Computed values

| crystal | space group | method | result |
|---|---|---|---|
| orthorhombic AuP (gold phosphide) | Imma | HSE06 + SOC | intrinsic a-axis thermopower at 900 K -110 uV/K; undoped b-axis Seebeck coefficient at 900 K -536 uV/K; undoped c-axis Seebeck coefficient at 900 K -308 uV/K |
| tetragonal SrZnPF | P4/nmm | HSE06 + SOC | intrinsic thermopower at 900 K -255 uV/K |